DFT results

Br-saturated Si(100)-2×1 (two Br per dimer, one on each Si), band of the Si-Br stretch of Br bonded to Si (mixed with the motion of the slab's own bonds; 8 modes per cell), cell covering 1.2 square nanometres by DFT (PBEsol) (remark: not checked against measurements; less sure, as it couples to atoms that were held; rough, from few k-points) -> IR intensity per cell summed over both in-plane directions 86 km/mol
α-cristobalite SiO2(101) with 4.9 single silanols per nm², band of the rock of CH3 bonded to C (mixed with the rock of CH3 bonded to N; the highest in wavenumber of 3 such; 5 modes per cell) at the reacting site after the step O-H* + Hf(NEtMe)4 → O-Hf(NEtMe)3* + HNEtMe, 1.6 nm² cell by r2SCAN+rVV10 (remark: not checked against measurements; the product may have lower forms) -> absolute IR intensity A per cell (E-field perpendicular to the surface) 180 km/mol